DFT results

According to PBE, wurtzite BeS (P63mc) has a lowest zone-center optical phonon frequency (negative if imaginary) of 161.4 cm⁻¹ and a mean electronic dielectric constant ε_∞ of 5.255.